DFT results

[r2SCAN+rVV10] glassy Te0.58Ge0.31Sb0.11 (remark: a learned potential made the glass; this method failed its lab check; its conductivities tend to be low): Allen-Feldman thermal conductivity at room temperature = 0.163 W/m-K, coefficient of thermal diffusivity at room temperature = 0.131 mm²/s
[r2SCAN+rVV10] glassy InZnOx (In:Zn = 93:7) (remark: a learned potential made the glass; this method failed its lab check; its conductivities tend to be low): Allen-Feldman thermal conductivity at room temperature = 0.805 W/m-K, coefficient of thermal diffusivity at room temperature = 0.325 mm²/s
[r2SCAN+rVV10] glassy Se0.41Ge0.38As0.21 (remark: a learned potential made the glass; this method failed its lab check; its conductivities tend to be low): Allen-Feldman thermal conductivity at room temperature = 0.188 W/m-K, coefficient of thermal diffusivity at room temperature = 0.127 mm²/s
[r2SCAN+rVV10] glassy Hf0.52Ba0.32Al0.16O1.6 (remark: a learned potential made the glass; this method failed its lab check; its conductivities tend to be low): Allen-Feldman thermal conductivity at room temperature = 0.571 W/m-K, coefficient of thermal diffusivity at room temperature = 0.275 mm²/s
[r2SCAN+rVV10] glassy silicon-carbon-hydrogen (32 at.% Si, 38 at.% C and 30 at.% H, 2.002 g/cc) (remark: a learned potential made the glass; this method failed its lab check; its conductivities tend to be low): Allen-Feldman thermal conductivity at room temperature = 0.723 W/m-K, coefficient of thermal diffusivity at room temperature = 0.416 mm²/s
[r2SCAN+rVV10] amorphous Zr79Si21 oxide (remark: a learned potential made the glass; this method failed its lab check; its conductivities tend to be low): Allen-Feldman thermal conductivity at room temperature = 0.947 W/m-K, coefficient of thermal diffusivity at room temperature = 0.394 mm²/s
[r2SCAN+rVV10] glassy Ge0.27Se0.26Si0.24Te0.23 (remark: a learned potential made the glass; this method failed its lab check; its conductivities tend to be low): Allen-Feldman thermal conductivity at room temperature = 0.166 W/m-K, coefficient of thermal diffusivity at room temperature = 0.126 mm²/s
[r2SCAN+rVV10] glassy SnZnInOx (Sn:Zn:In = 53:30:17) (remark: a learned potential made the glass; this method failed its lab check; its conductivities tend to be low): Allen-Feldman thermal conductivity at room temperature = 0.799 W/m-K, coefficient of thermal diffusivity at room temperature = 0.315 mm²/s
[r2SCAN+rVV10] glassy Zn0.74Hf0.15Sn0.11O1.26 (remark: a learned potential made the glass; this method failed its lab check; its conductivities tend to be low): Allen-Feldman thermal conductivity at room temperature = 0.806 W/m-K, coefficient of thermal diffusivity at room temperature = 0.296 mm²/s
[r2SCAN+rVV10] amorphous Hf36Ta29Al18Zr17 oxide (remark: a learned potential made the glass; this method failed its lab check; its conductivities tend to be low): Allen-Feldman thermal conductivity at room temperature = 0.823 W/m-K, coefficient of thermal diffusivity at room temperature = 0.333 mm²/s
[r2SCAN+rVV10] amorphous Si57C31N12 at 2.736 g/cm³ (remark: a learned potential made the glass; this method failed its lab check; its conductivities tend to be low): Allen-Feldman thermal conductivity at room temperature = 1.11 W/m-K, coefficient of thermal diffusivity at room temperature = 0.554 mm²/s
[r2SCAN+rVV10] glassy Al0.49Y0.24Hf0.18Zr0.09O1.64 (remark: a learned potential made the glass; this method failed its lab check; its conductivities tend to be low): Allen-Feldman thermal conductivity at room temperature = 0.921 W/m-K, coefficient of thermal diffusivity at room temperature = 0.385 mm²/s
[r2SCAN+rVV10] glassy Si0.36Al0.32Ti0.25P0.07O1.88 (remark: a learned potential made the glass; this method failed its lab check; its conductivities tend to be low): Allen-Feldman thermal conductivity at room temperature = 0.973 W/m-K, coefficient of thermal diffusivity at room temperature = 0.471 mm²/s
[r2SCAN+rVV10] glassy boron-carbon-hydrogen (10 at.% B, 75 at.% C and 15 at.% H, 2.943 g/cc) (remark: a learned potential made the glass; the glass is under strong stress; this method failed its lab check; its conductivities tend to be low): Allen-Feldman thermal conductivity at room temperature = 2.12 W/m-K, coefficient of thermal diffusivity at room temperature = 1.01 mm²/s
[r2SCAN+rVV10] glassy Ta0.8Hf0.13Sc0.07O2.37 (remark: a learned potential made the glass; this method failed its lab check; its conductivities tend to be low): Allen-Feldman thermal conductivity at room temperature = 0.688 W/m-K, coefficient of thermal diffusivity at room temperature = 0.307 mm²/s
[r2SCAN+rVV10] glassy Al0.45Si0.28Sr0.27O1.51 (remark: a learned potential made the glass; this method failed its lab check; its conductivities tend to be low): Allen-Feldman thermal conductivity at room temperature = 0.807 W/m-K, coefficient of thermal diffusivity at room temperature = 0.403 mm²/s
[r2SCAN+rVV10] glassy La0.55Si0.45O1.72 (remark: a learned potential made the glass; this method failed its lab check; its conductivities tend to be low): Allen-Feldman thermal conductivity at room temperature = 0.616 W/m-K, coefficient of thermal diffusivity at room temperature = 0.304 mm²/s
[r2SCAN+rVV10] glassy Ge0.48Se0.4Si0.12 (remark: a learned potential made the glass; this method failed its lab check; its conductivities tend to be low): Allen-Feldman thermal conductivity at room temperature = 0.238 W/m-K, coefficient of thermal diffusivity at room temperature = 0.157 mm²/s
[r2SCAN+rVV10] glassy Hf0.7Sr0.19Zr0.11O1.81 (remark: a learned potential made the glass; this method failed its lab check; its conductivities tend to be low): Allen-Feldman thermal conductivity at room temperature = 0.752 W/m-K, coefficient of thermal diffusivity at room temperature = 0.319 mm²/s
[r2SCAN+rVV10] glassy Si0.86P0.14O2.07 (remark: a learned potential made the glass; the cells have voids; this method failed its lab check; its conductivities tend to be low): Allen-Feldman thermal conductivity at room temperature = 0.852 W/m-K, coefficient of thermal diffusivity at room temperature = 0.528 mm²/s
[r2SCAN+rVV10] glassy Se0.89In0.06Ge0.05 (remark: a learned potential made the glass; this method failed its lab check; its conductivities tend to be low): Allen-Feldman thermal conductivity at room temperature = 0.135 W/m-K, coefficient of thermal diffusivity at room temperature = 0.103 mm²/s
[r2SCAN+rVV10] glassy Ga0.43Sn0.42Zn0.09Al0.06O1.67 (remark: a learned potential made the glass; this method failed its lab check; its conductivities tend to be low): Allen-Feldman thermal conductivity at room temperature = 0.819 W/m-K, coefficient of thermal diffusivity at room temperature = 0.327 mm²/s
[r2SCAN+rVV10] glassy Al0.44Nb0.29Hf0.27O1.93 (remark: a learned potential made the glass; this method failed its lab check; its conductivities tend to be low): Allen-Feldman thermal conductivity at room temperature = 0.880 W/m-K, coefficient of thermal diffusivity at room temperature = 0.364 mm²/s
[r2SCAN+rVV10] glassy H-Si-N-O (30 at.% Si, 20 at.% N and 10 at.% O, balance H, 2.102 g/cc) (remark: a learned potential made the glass; this method failed its lab check; its conductivities tend to be low): Allen-Feldman thermal conductivity at room temperature = 0.603 W/m-K, coefficient of thermal diffusivity at room temperature = 0.328 mm²/s